Task: estimate the r2SCAN result for an O atom (bonded to 1 In and 2 Ga at 1.85 to 2.29 Å) in indium gallium oxide (amorphous, 1 In per 1 Ga) (defect-free, quenched sample 5) (remark: such values missed their lab check; a learned potential made the glass).
Answer: ¹⁷O quadrupole coupling constant (C_Q) 5.64 MHz and asymmetry parameter of the nuclear quadrupole interaction 0.29